Simulation summary

| compound | case | theory | remark | result |
|---|---|---|---|---|
| monoclinic HfO2 | defect pair of a vacancy on the oxygen sublattice and lanthanum substituting for hafnium, O site surrounded by 3 Hf atoms averaging 2.08 Å away, m_tot(q = -1) = 0 μB, m_tot(q = -2) = 1 μB | DD-r2SCAN | the host also self-traps holes; such values missed their lab check | PL FWHM (0 K, hole capture, initial charge -2) 0.49 eV |
| bare NiSi(010), in the setting Pnma, whose b is the shortest axis | surface Ni atom (bonded to 4 Si, and to Mo of the adsorbate; 0.1 Å below the adsorbate-free surface's top heavy atom) beside reacted MoF6 (split into F4Mo (on Ni and Si) and 2 × F (on Si)), coverage 0.89 per nm² | RPBE ΔSCF on r2SCAN+rVV10 geometries | its lab check passed, but had no case like this; the thin slab distorts; the surface is metastable, as it has a lower form; its calibration, in a metal, may not carry over; other products may be lower | nickel 2p3/2 electron binding energy below the Fermi level after calibration against a single experimental peak 852.85 eV |